Calculated properties

We ran r²SCAN on r²SCAN+rVV10 geometries on a surface W atom (bonded to 10 W, and to C of the adsorbate; 0.1 Å above the adsorbate-free surface's top heavy atom) beside intact adsorbed MeCHO on bare W(110) (coverage 0.88 per nm²) and found that its Q<sub>Bader</sub> of W (ground state) is 0.17 e and its atoms-in-molecules (AIM) charge on W with the core vacancy present and its charge counted is -0.40 e. When tungsten on a lattice site (W<sub>Re</sub>) in rhenium (Re) (space group P6<sub>3</sub>/mmc, #194) is calculated with r²SCAN, the partial charge on tungsten from Bader analysis is 0.63 e, the local magnetic moment on W is 0.0 μB, the relaxation volume ΔV<sub>rel</sub> is 1.4 Å3 and the d<sub>min</sub>(W-Re) is 2.76 angstrom. We ran r²SCAN on W replacing Ag at the peak of the γ-surface path for a 1/6[11-2] displacement on (111) in silver (Ag) (space group Fm-3m, #225) and found that its QTAIM charge of W in the site adjacent to the fault plane is 0.58 e, its d<sub>min</sub>(W–X) at the site nearest the fault plane, X = any neighboring atom is 2.828 angstrom, its tungsten Bader net charge away from the fault (bulk-like site) is 0.59 e, its shortest interatomic distance to W at a site far from the fault is 2.889 angstrom and its ΔV<sub>rel</sub> at a site remote from the fault plane is -0.6 Å3. When a W atom (bonded to 14 W at 2.71 to 3.20 Å; 4.4 Å into the electrode from the electrode's outer plane) in a stack of amorphous Al<sub>2</sub>O<sub>3</sub> layer between (110)-oriented tungsten electrodes with an additional 6.2 oxygen atoms per square nanometre is calculated with r²SCAN (remark: one small model of the interface; the stack has a lower, rebuilt form), the topological (Bader) charge of W in the ground state is 0.02 e.